HSEsol run on CNb in Cmcm, constrained to the NbB lattice finished: theoretical electronic band gap = 0.0 eV; vs measured: unstrained CNb (phase not stated): band gap 0 eV (a metal, no gap)